DFT results

CoSn₂F₁₁ (cobalt tin fluoride) [Ibam]
functional: r²SCAN+U
ΔE_f: -2.38 eV/atom

GeOsS [Pmn2₁]
functional: r²SCAN
ΔE_f: -0.31 eV/atom

LiSm2IrO6 [P21/c]
functional: r²SCAN
mean combined spin moment of each Ir atom and the polarization it induces: 2 μ_B

Nb₃WSe₈ (niobium tungsten selenide) [Cm]
functional: HSE
max abs(m) in Nb atomic spheres: 0.55 μ_B
max abs(m) in W atomic spheres: 0.21 μ_B

La6AuTe5 [C2/m]
functional: r²SCAN+rVV10
ρλ figure of merit along the worst transport axis: 47.6 ×10⁻¹⁶ Ω m²

Ca₂Zn₄InGe₃ (calcium zinc indium germanide) [P-4m2]
functional: r²SCAN
mean Bader basin volume V_Bader of Ca: 14.8 Å^3
mean Bader basin volume V_Bader of Zn: 17.4 Å^3
mean Bader basin volume V_Bader of In: 23.8 Å^3
mean Bader basin volume V_Bader of Ge: 25.2 Å^3

Rb₂CoAgH₆ (rubidium cobalt silver hydride) [P-3m1]
functional: r²SCAN with spin–orbit coupling
valence-band spin-splitting energy: 0.00 meV
spin-splitting parameter α of the valence band: 0.00 eV Å
spin splitting of the conduction band: 0.00 meV
conduction-band spin-splitting constant α: 0.00 eV Å

CoPt₅Zn₄ intermetallic [P4/mmm]
functional: r²SCAN
V/N: 14.0 Å^3/atom

Sr₃Ge₂N₂ [P2₁/m]
functional: r²SCAN
interband contribution to ε_2 at 0.5 eV: 2.7
interband contribution to ε_2 at 0.75 eV: 0.58
interband contribution to ε_2 at 1 eV: 0.24
interband contribution to ε_2 at 1.25 eV: 1.2
interband contribution to ε_2 at 1.5 eV: 1.7
interband contribution to ε_2 at 2 eV: 2.7

NaFeI₄ (sodium iron iodide) [I-4]
functional: r²SCAN+U+rVV10
average electron effective mass: 32.00 mₑ

NaCuGa₂Se₄ (sodium copper gallium selenide) [I-4]
functional: r²SCAN
mean Bader basin volume V_Bader of Na: 9.6 Å^3
mean Bader basin volume V_Bader of Cu: 16.6 Å^3
mean Bader basin volume V_Bader of Ga: 15.1 Å^3
mean Bader basin volume V_Bader of Se: 34.2 Å^3

Zr₄Fe₃Rh intermetallic [Pmmm]
functional: r²SCAN
normalized volume derivative of the magnetic moment, (V/M)(dM/dV): 3.60
bulk modulus B: 116 GPa

La₄Ni₂InGe₄ (lanthanum nickel indium germanide) [C2/m]
functional: r²SCAN
ratio of absorption cross-section to particle volume for a small sphere suspended in water at wavelengths of 400 to 700 nm: 14 μm²/μm³
ratio of absorption cross-section to particle volume for a small sphere suspended in water at wavelengths of 700 to 1350 nm: 4.6 μm²/μm³

Sc2Mg2Ag [I4/mmm]
functional: r²SCAN
width of the energy range where the principal components of Re ε differ in sign: 0.00 eV
mean imaginary part of the interband dielectric function from 800 to 2500 nm: 35

Ag₅BiSe₄ (silver bismuth selenide) [C2/m]
functional: r²SCAN
remark: elastically unstable
C46: 2.7 GPa

SrMnTiP₃O₁₂ [Cc]
functional: r²SCAN+U
hole mass 8° off the bc-plane normal: 1.7 mₑ
effective mass of holes at 8° to the c-axis: 2.3 mₑ
hole mass along the b-axis: 3.1 mₑ